DFT results

* SiHCl2 adsorbed on Si-terminated tetragonal WSi2(112) precovered with 14.5 F per nm², 1.24 nm² cell: optB88-vdW//rev-vdW-DF2 (remark: the same calculation in rev-vdW-DF2 missed its lab check on clean surfaces; the surface itself rearranges; the layer rearranges into a higher form than its reference, and a lower one may exist; an adsorbed state may be short-lived; the layer has a lower arrangement that the search missed; may include a further rebuilding of the surface) change in adsorption energy relative to the clean surface (positive = weaker binding) 0.92 eV
* reaction Co(Me-amd)2* → Co(Me-amd)* + Me-amd* on Si-terminated CoSi2(111) precovered with 8.1 Cl per nm², 1.49 nm² cell, Me-amd: N,N'-dimethylacetamidinate: RPBE//rev-vdW-DF2 (remark: the surface itself rearranges; includes a transfer of charge that depends on the cell, and is probably overstated; the layer rearranges into a higher form than its reference, and a lower one may exist; only an estimate, as no saddle converged) activation energy from the adsorbed reactant 4.64 eV
* 4H-CSi (P6₃mc), complex of titanium at the silicon position and silicon on the carbon site (Ti_Si–Si_C), 4H polytype, charge +3, spin 1/2, on the quasi-cubic site of C and the quasi-cubic site of Si, about Cs symmetry, nucleus: Ti with 2 Si at 2.25 to 2.29 Å and 4 C at 2.33 to 2.63 Å, part of the defect and with the most spin: HSE06 (remark: not checked against measurements; the ground state is unsure) nuclear quadrupole coupling constant C_Q of ⁴⁷Ti -71.8 MHz, asymmetry parameter η 0.10
* wurtzite AlN, complex of hafnium at the aluminum position and germanium at the aluminum position (Hf_Al–Ge_Al), charge -1, spin 1/2, about Cs symmetry, nucleus: N with 3 Al at 1.86 to 1.89 Å and 1 Hf at 2.11 Å, 2.11 Å from the atom with the most spin, mean of 2 alike: HSE06 isotropic hyperfine parameter A_iso of ¹⁴N 1.64 MHz, ¹⁴N anisotropic hyperfine constant b (A∥ = a + 2b) 1.46 MHz, e²Qq/h (¹⁴N) -0.85 MHz, asymmetry parameter η 0.52, Voronoi spin population of the atom 0.043 electrons, l = 0 projected spin population in the atom's PAW sphere 0.001 electrons